First-principles data

## SnSi3Ge4 (Cm), neutral Sn vacancy, 32-atom cell, from the pure elements
WC results
remark: doubtful: it includes the strain energy of another functional's geometry
formation energy: 2.1 eV

## InAl₂As₃ (No. 156), neutral vacancy on the Al sublattice (site 2 of 2), vs. pure elements, 24 atoms/cell
MACE-MPA-0+D3(BJ) (machine-learned potential) results
formation energy: 2.5 eV

## CsAgO (No. 139), neutral vacancy on the O sublattice, vs. pure elements, 36 atoms/cell
r2SCAN meta-GGA results
formation energy: 2.9 eV

## Lu₃In₂N₅ (No. 12), neutral vacancy on the N sublattice (site 3 of 3), vs. pure elements, 30 atoms/cell
GGA-PBEsol results
remark: doubtful: it includes the strain energy of another functional's geometry
formation energy: 3.2 eV

## Li4NF (I41/a), neutral F interstitial, 24-atom cell, from the pure elements
GGA-PBEsol results
formation energy: -3.4 eV

## ordered Mg₀.₇₅Cd₀.₂₅S (No. 221), neutral interstitial Li atom, vs. pure elements, 32 atoms/cell
PET-OMat-S+D3(BJ) (machine-learned potential) results
formation energy: 0.3 eV

## SnO2 (I4/m), neutral Li interstitial, 36-atom cell, O-rich
GGA-PBE results
remark: doubtful: it includes the strain energy of another functional's geometry
formation energy: -2.5 eV

## SnGeSSe (R3m), neutral Ge vacancy, 28-atom cell, from the pure elements
DFT-LDA results
remark: doubtful: it includes the strain energy of another functional's geometry
formation energy: 0.7 eV